Task: estimate the PBEsol result for the (001) surface of Ni2Cu3 (space group C2/m) (4.0 Å film).
Answer: workfunction 4.69 eV

Q: What does r2SCAN give for PtAu (space group P-6m2, #187)?
A: The formation energy is 0.05 eV per atom.